Simulation summary

Compound & Symmetry & System & Theory & Remark & Result \\
\hline
an extra Li atom in amorphous SiOCN with 11% H & - & charge +1, mean over cells' lowest sites & r²SCAN & this method missed its lab check; the glass is a bond-switching model & distance from Li to its nearest atom 2.01 Å \\
the aqueous equilibrium [SiO2(OH)2]²⁻ + H4SiO4 ⇌ [SiO(H2SiO4)(OH)2]²⁻ + H2O & - & ligand, in any protonation state: silicate & DLPNO-CCSD(T)/CBS//B3LYP-D4 plus ωB97M-V/SMD solvation with no outer waters & not checked against measurements, and ωB97M-V/SMD's mean absolute error on binding constants is 8.1 log units & log10 of the equilibrium constant at 25 °C 10.4 \\
amorphous SiO$_2$ with 4.1×10¹⁴ OH/cm² & - & reaction [C6H4N3]* + Mo(CO)6 → [C6H4N3]Mo(CO)5* + CO at a full inhibitor layer of benzotriazole (bound by benzotriazole + OH* → C6H4N3* + H2O; 2.1 per nm²), less one molecule per cell,, simulation cell cross-section 1.45 nm² & rev-vdW-DF2//r2SCAN+rVV10 & not checked against measurements; from a constrained structure, not a true saddle; one patch of a glass that a learned potential made; the reference layer relaxed to a lower form; the slab has a lower form & transition-state energy (relative to the separated reactants) 0.97 eV; activation barrier (from the adsorbed state) 1.47 eV \\
Ga1 In1 O4 Zn1 & #10 & substitutional Co on the Ga site ($\mathrm{Co_{Ga}}$), ordered cation arrangement, net magnetization 3 μB (q = +1), 4 μB (q = 0) & r2SCAN + one-dimensional multiphonon theory with HSE06 coupling & the spin is unsure; a lower electronic state was found; other routes probably dominate; such values missed their lab check badly, and real capture can be far faster & direct multiphonon capture cross-section at 300 K (electron capture at charge +1) 4.1e-18 cm²; direct multiphonon capture cross-section at 300 K (hole capture at charge 0) 4.7e-18 cm² \\
Si$_2$H$_6$(a) → SiH$_3$SiH$_2$(a) + H(a) on the Si-terminated (10-12) face of NbSi$_2$ & - & - & harmonic transition-state theory on optB88-vdW//rev-vdW-DF2 & the same calculation in rev-vdW-DF2 missed its lab check on barriers; it probably has a faster way to split & log10 of the forward rate constant in s⁻¹ (200 °C) 13.0; log10 of the forward rate constant in s⁻¹ (300 °C) 13.1; log10 of the forward rate constant in s⁻¹ (400 °C) 13.1; log10 of the backward rate constant in s⁻¹ (300 °C, per site at unit coverages) 7.2; log10 of the reaction probability per collision from the gas (300 °C) 0.0 \\
Cd1 La1 Pd1 & #189 & cell and coordinates from the r²SCAN meta-GGA & HSE06 + Boltzmann transport with a constant mean free path & the same calculation in r2SCAN missed its lab check & ordinary weak-field Hall coefficient at 295 K (negative if electron-like) (field along a) -0.377 ×10⁻¹⁰ m³/C; ordinary weak-field Hall coefficient at 295 K (negative if electron-like) (field along c) -3.26 ×10⁻¹⁰ m³/C; ordinary weak-field Hall coefficient at 295 K (negative if electron-like) (averaged over directions) -1.34 ×10⁻¹⁰ m³/C \\
gas-phase reaction SnMe4 + H2S → SnMe3(SH) + CH4 & - & - & transition-state theory on ωB97M(2)//PBE0-D3(BJ) & not checked against measurements; the barrier from the reactants' complex may be much higher & log10 of the rate per molecule in s⁻¹ under 100 Pa of the co-reactant (200 °C) -14.3; log10 of the rate per molecule in s⁻¹ under 100 Pa of the co-reactant (300 °C) -11.1; log10 of the rate per molecule in s⁻¹ under 100 Pa of the co-reactant (400 °C) -8.9 \\
amorphous In-Ga-Zn oxide (In:Ga:Zn = 5:1:6) & - & Zn atom (bonded to 4 O; 3.85 Å from the defect) at an O vacancy (charge 0; the missing O was bonded to 2 In and 2 Zn; nearest metals In at 1.6 Å, Zn at 1.8 Å, Zn at 2.1 Å, In at 2.3 Å and Ga at 3.7 Å) & r²SCAN & not checked against measurements; a learned potential made the glass; with the core hole its sign may differ & initial-state Zn 1s binding-energy shift (relative to its element's mean in the defect-free film) 0.38 eV; initial-state Zn 1s binding-energy shift (relative to the same atom without the defect) 0.20 eV \\
thermal ALD of NiAl on Al/Ni-terminated NiAl(110) using Ni(PF$_3$)$_4$ and then Al(CH$_3$)$_3$ & - & doses: 10 Pa for 2 s then 100 Pa for 10 s, with 5 s purges & a mean-field microkinetic model on r2SCAN+rVV10//rev-vdW-DF2 (worse than guessing on published processes) & this model missed its lab check; saturation is unsure, as dense layers rebuild the surface; no growth of NiAl, with solid C favoured; that may be false, as this functional puts deposition too far uphill; not yet steady & net Al growth per cycle (300 °C) 0.037 atoms/nm²; net Ni growth per cycle (300 °C) 0.00 atoms/nm²; net Al growth per cycle (400 °C) 0.24 atoms/nm²; net Ni growth per cycle (400 °C) 0.00 atoms/nm² \\
bare alpha-Al$_2$O$_3$ (0001) & - & surface Al atom (bonded to 3 O, and to O of the adsorbate; 0.3 Å above the adsorbate-free surface's top heavy atom) beside intact adsorbed acetic acid, surface coverage 0.73 nm⁻² & PBEsol ΔSCF on r2SCAN+rVV10 geometries & its calibration, in a metal, may not carry over; at best metastable, as a reacted form is lower & core-level Al 2p3/2 binding energy (from the vacuum level of the adsorbate-free surface, calibrated to one measured line) 78.44 eV \\
wurtzite Al0.67Sc0.33N with Y on 16.7% of the cation sites & - & (0001) film at -2% biaxial strain, one quasi-random Al24Sc16Y8N48 cell & LDA & not checked against measurements & static permittivity perpendicular to c (at fixed strain) 10.91; static permittivity along c (at fixed strain) 14.88 \\
polar Pca2₁ HfO$_2$ containing Ni on 3.12% of cation sites together with compensating O-site vacancies on 1.56% of O sites & - & stress-free boundary conditions, one quasirandom Hf$_{31}$NiO$_{63}$ simulation cell, whole-cell polarization switching that swaps polar and spacer layers & r2SCAN+rVV10 & this method missed its lab check; another path to the same state is lower; real films switch at far lower fields & intrinsic coercive field from the path's steepest slope (forward) 17.9 MV/cm; intrinsic coercive field from the path's steepest slope (backward) 15.3 MV/cm \\